BiCu<sub>3</sub>InSn<sub>3</sub> [No. 25] was studied in r²SCAN, where its unit-cell edge length a equals 4.410 angstrom, its lattice constant b equals 8.250 angstrom, its c lattice constant equals 5.022 angstrom, its density ρ equals 7.912 g/cm3, its average nearest-neighbour interatomic distance equals 2.675 angstrom and its smallest first-neighbour distance of copper equals 2.510 angstrom. CaCl<sub>4</sub>Sn [No. 12] (+1.2% equibiaxial strain in (100)) was studied in MS1, where its computed minimum direct band gap equals 3.357 eV. Within HSE, La<sub>3</sub>S<sub>7</sub>Ta [No. 63] (+3% equibiaxial strain in (001)) is found to have a maximum first-shell S–neighbour separation r<sub>max</sub> of 2.914 angstrom and a strain component in the direction normal to (001) of -1.581 %. C<sub>3</sub>Nb<sub>2</sub>Ta<sub>2</sub>Ti<sub>2</sub> [No. 12] (+1.5% equibiaxial strain in (001)) was studied in WC, where its density of states N(E) averaged over approximately E<sub>F</sub> ± 0.2 eV equals 0.629 states/eV per atom. Within HSE06+D3(BJ), SnPt4S10 [C2/m] (at 4.5 GPa) is found to have a computed VBM–CBM gap of 0.76 eV. Within HSE, ordered Ga<sub>0.25</sub>Al<sub>0.75</sub>P<sub>0.5</sub>Sb<sub>0.5</sub> [No. 8] (+2% equibiaxial strain in (001)) is found to have a computed VBM–CBM gap of 0.82 eV. Within r²SCAN, SnGe13Si2 [P3m1] is found to have a formation enthalpy of 0.04 eV atom⁻¹. NiCd3 [Pm-3m] was studied in GGA-PBEsol, where its volume equals 17.2 Å3/atom.